Computed values

1. trigonal ZnCo2 in P-3m1, (01-11) surface plane: r²SCAN+rVV10 γ_surf 2.03 J m-2
2. orthorhombic CuMn2 in Immm, (001) surface plane: DFT-r2SCAN γ_surf 1.99 J m-2
3. trigonal Pd2Ni6Co3H5 in P-3m1, (10-13) surface plane: DFT-r2SCAN γ_surf 1.57 J m-2
4. NaMn2NS in P4mm, (001) surface: DFT-r2SCAN (remark: may be polar) γ_surf 0.56 J m-2
5. tetragonal Ga2CoMn in P4/mmm, (103) surface plane: DFT-r2SCAN γ_surf 1.42 J m-2
6. hexagonal VGaSc2N2 in P63/mmc, (0001) surface plane: DFT-r2SCAN γ_surf 1.86 J m-2
7. rhombohedral MoLaN3 in R3c, (10-14) surface plane: DFT-r2SCAN γ_surf 1.25 J m-2
8. trigonal NiCo5 in P-3m1, (0001) surface plane: DFT-r2SCAN γ_surf 2.70 J m-2
9. trigonal BiSnHgSr2Li in P3m1, (01-12) surface plane: DFT-r2SCAN γ_surf 0.63 J m-2
10. triclinic Tl2Sb2TeSeS2 in P-1, (10-1) surface plane: r²SCAN+rVV10 γ_surf 0.26 J m-2
11. tetragonal NiCo3Fe4 in P4/mmm, (101) surface plane: DFT-r2SCAN γ_surf 2.63 J m-2
12. orthorhombic Ni4CoFe in Pmmm, (101) surface plane: DFT-r2SCAN γ_surf 2.22 J m-2
13. hexagonal ZnMn3NbHf in P63mc, (21-30) surface plane: DFT-r2SCAN γ_surf 2.16 J m-2
14. AgHg2InTe4 in I-42m, (110) surface: r²SCAN+rVV10 γ_surf 0.33 J m-2
15. orthorhombic SrCsI3 in Pnma, (001) surface plane: DFT-r2SCAN γ_surf 0.13 J m-2
16. monoclinic FeCsSe2 in C2/c, (100) surface plane: r²SCAN+rVV10 γ_surf 0.43 J m-2